Computed values

With PBE, we obtain for orthorhombic ordered Si$_{0.5}$Ge$_{0.5}$ (Pmma) ((4+4) SL) a K$_0$ of 75 GPa.
With PBE, we obtain for Mo2W2SeTe7 (Pm) (2 + 2 superlattice) (remark: doubtful: it includes the strain energy of another functional's geometry) a ΔE$_f$ of -0.22 eV atom⁻¹.
With PBEsol, we obtain for Ti2CoRuPt2Cu2 (Pmmm) (1 + 1 superlattice) a net magnetization of 0.01 Bohr magnetons per atom.
Calculations on CuAgPdSn (P21) (2 + 2 superlattice) with PET-OMat-S (machine-learned potential) yield a ΔE$_f$ of -0.18 eV atom⁻¹.
With rSCAN, we obtain for Ru2Pt2GeSi3 (Pm) (remark: doubtful: it includes the strain energy of another functional's geometry) a ΔE$_f$ of -0.59 eV atom⁻¹.
Calculations on orthorhombic ordered In$_{0.5}$Al$_{0.5}$Sb$_{0.25}$As$_{0.25}$P$_{0.5}$ (Pmm2) ((3+3) SL) with HSE06@PBE yield a calculated energy gap of 0.95 eV.
Calculations on a two-dimensional (2D) nanosheet of PtO$_2$ (bilayer, 180° twist, O on top of O) with HSE06@PBE yield an ionisation energy of 8.09 eV.
With PBE, we obtain for ZrIn (Pnma) (remark: doubtful: it includes the strain energy of another functional's geometry) a ΔE$_f$ of -0.16 eV atom⁻¹.
Calculations on orthorhombic HfCoNi (Imma) ((1+1) SL) with LDA (VWN) yield a net magnetization of 0.02 Bohr magnetons per atom.
With LAK, we obtain for Bi2ScAlO6 (R3) (2 + 2 superlattice) (remark: doubtful: it includes the strain energy of another functional's geometry) a ΔE$_f$ of -2.43 eV atom⁻¹.
Calculations on hexagonal WSeS (P$\bar{6}$m2) ((2+2) SL) with optB88-vdW yield an atomic volume of 19.9 Å^3/atom.
Calculations on tetragonal AgCuIn$_2$S$_4$ (I$\bar{4}$) with LDA yield a ΔE$_f$ of -0.55 eV atom⁻¹.
Calculations on tetragonal KLaRu$_2$O$_6$ (P4/mmm) with PBE (remark: doubtful) yield a net magnetization of 0.08 Bohr magnetons per atom.
Experiment gives GaAs0.5P0.5 (alloy, F-43m) a band gap of 2.05 eV. Calculations on CuAu-ordered GaAs$_{0.5}$P$_{0.5}$ (P$\bar{4}$m2) ((1+1) SL) with PBEsol yield a calculated energy gap of 0.94 eV.
With EAM (force field), we obtain for rhombohedral FeCoPtNi (R3m) a K$_0$ of 174 GPa.
Calculations on tetragonal ordered Al$_{0.5}$Ga$_{0.5}$N (P$\bar{4}$m2) ((2+2) SL) with PBEsol yield a directionally averaged hole effective mass (harmonic mean) of 0.530 m_0.
In experiments on BiFeO3 (R3c), the ordered moment is 3.7 μB (perovskite, for Fe, neutron diffraction). Calculations on rhombohedral BiFeO3 (R3c) with HSE06 (remark: not the ground state) yield a largest on-site spin moment of 4.256 μB.
Calculations on orthorhombic ordered Ta$_{0.5}$Nb$_{0.5}$As$_{0.5}$P$_{0.5}$ (Imm2) with PW91 yield an electronic DOS in a window of about ±0.4 eV centered on the Fermi energy of 0.242 states/eV per atom.
Experiment gives BaO2 (I4/mmm) a formation enthalpy of -630 kJ/mol (tetragonal, 298 K). Calculations on tetragonal BaO$_2$ (I4/mmm) with SevenNet-0 (machine-learned potential) yield a ΔE$_f$ of -1.91 eV atom⁻¹.
With PBE+D3(BJ), we obtain for trigonal ordered In$_{0.75}$Ga$_{0.25}$Te$_{0.5}$S$_{0.5}$ (P3m1) a ΔE$_f$ of -0.42 eV atom⁻¹.
Calculations on a sheet of GeSb2S4 (two layers, parallel, S over S) with LDA (remark: doubtful) yield a vacuum work function of 5.03 eV.
Calculations on Pt3Pb2TeS (R3m) with RPBE yield a calculated energy gap of 0.00 eV.
With vdW-DF2, we obtain for a two-dimensional (2D) nanosheet of TiS$_2$ (bilayer, 0° twist, S atop S) a calculated lowest direct band-gap energy E$_{dir}$ of 0.481 eV.
With optB88-vdW, we obtain for a two-dimensional (2D) nanosheet of MoS$_2$ (bilayer, 180° twist, S on top of Mo) a calculated lowest direct band-gap energy E$_{dir}$ of 1.753 eV.